Computed values

HfZnZr, (110) film, ~9 Å thick, outermost Zn replaced by Cd by RPBE -> workfunction 4.04 eV
BiI3-type Br₃V, sheet, 1-layer by rev-vdW-DF2 -> workfunction 5.66 eV